DFT results

1. orthorhombic CdPt2Ca2 [Immm, orthorhombic]: RPBE (remark: not checked against measurements) areal ballistic conductance for transport normal to the (111) plane 0.531 ×10¹⁵ S/m², mean ballistic G/A, averaged over all planes 0.494 ×10¹⁵ S/m²